Crystal  System  Theory  Remark  Activation barrier from reactants adsorbed at infinite separation [eV]
Mo(CH$_{2}$CHCHCH$_{2}$)* + O* → Mo(CH$_{2}$CHCCH$_{2}$)* + OH* on Mo(110)  -  rev-vdW-DF2  this method missed its lab check  1.78
reaction hfac* + O* → CF3C(O)CC(CF3)O* + OH* on Ru(0001)  hfac: hexafluoroacetylacetonate  optB88-vdW//rev-vdW-DF2  the same calculation in rev-vdW-DF2 missed its lab check; a much lower path may exist  1.90